Calculated properties

K4SnPbSe2Te2 (Pm, monoclinic) / PET-OMat-S+D3(BJ) (machine-learned potential) / atomic volume 39.2 Å³/atom
NaRb2TeF (P4/mmm, tetragonal) / PBEsol+D3 / atomic volume 28.8 Å³/atom
Hf3SSe2Te3 (P3m1, trigonal), -1.5% (0001) biaxial strain / r2SCAN+D3(BJ) / a-axis lattice constant 3.771 Å / length of lattice vector c 19.55 Å / crystal density 7.640 g/cm^3 / average nearest-neighbor distance 2.723 Å / smallest first-neighbour distance of tellurium 2.848 Å / maximum first-shell bond length around tellurium 2.878 Å
WP2 (C2/m), -1.5% biaxial strain in the (100) plane / GGA-PBEsol / mean density of states in a window of roughly ±0.2 eV centred on EF 0.286 states/eV per atom / total energy per atom referenced to zero strain 8.502 meV per atom / average in-plane stress (tensile positive) -6.342 GPa
MnAu5 (P-62m) / HSE06 / bulk modulus 133 GPa
Ti6GeSi2 (P-62m, hexagonal) / HSEsol / atomic volume 15.3 Å³/atom
Sc2O (Fddd, orthorhombic) / MACE-MPA-0 (machine-learned potential) / atomic volume 15.8 Å³/atom
LaRh2Si2N (I4/mmm), +3% biaxial strain in the (100) plane / HISS / mean density of states in a window of roughly ±0.2 eV centred on EF 0.267 states/eV per atom / total energy per atom referenced to zero strain 25.71 meV per atom / average in-plane stress (tensile positive) 8.388 GPa
CrB-type NbB, +3% (010) biaxial strain / r2SCAN+SOC / mean density of states in a window of roughly ±0.2 eV centred on EF 0.218 states/eV per atom / average Fermi velocity 5.638 10⁵ m/s / total energy per atom referenced to zero strain 38.08 meV per atom / average in-plane stress (tensile positive) 16.95 GPa
CoGaGe (F-43m, cubic) / r²SCAN / mean density of states in a window of roughly ±0.2 eV centred on EF 0.609 states/eV per atom / average Fermi velocity 6.268 10⁵ m/s / Hill-averaged shear modulus GH 43.58 GPa / modulus of elasticity (Hill average) 118.5 GPa / elastic stiffness constant C11 191.7 GPa / elastic stiffness constant C12 115.6 GPa
LaPd3Si (P4mm, tetragonal) / GGA-PBEsol / lowest zone-centre optic mode frequency (negative when imaginary) 87.51 cm⁻¹ / ρab (phonon-limited, 300 K) 36.19 uOhm cm / phonon resistivity ρph parallel to c at T = 300 K 20.12 uOhm cm / electron-phonon interaction constant lambda 0.426 / electronic MFP λe (T = 300 K) 6.052 nm
SrRhGa (P4/nmm, tetragonal), +0.75% (001) biaxial strain / r²SCAN (remark: without LO-TO splitting) / ω_max(Γ) 223 cm⁻¹